At the VASP (PBEsol) level, H in Mo with 1000 ppm Sc at 150 °C shows an energy barrier to migration of 0.112 eV, a binding energy to the trapping centre of 0.278 eV and a log10 of the apparent diffusivity in m²/s of -9.489.
At the VASP (PBEsol) level, H in Ir at +0.75 GPa (c_Ru = 10000 ppm, T = 480 °C) (remark: positive pressure is hydrostatic tension) shows an energy barrier to migration of 0.507 eV, a binding energy to the trapping centre of 0.0708 eV, a log10 of the apparent Sieverts constant in mol m⁻³ Pa^(−1/2) of -5.55 and a log10 of the permeability in mol m⁻¹ s⁻¹ Pa^(−1/2) of -15.50.
At the VASP (PBEsol) level, H in Cu with 1000 ppm Ti at 425 °C shows an energy barrier to migration of 0.410 eV, a binding energy to the trapping centre of 0.100 eV, a log10 of the apparent diffusivity in m²/s of -9.225 and a log10 of the permeability in mol m⁻¹ s⁻¹ Pa^(−1/2) of -11.78.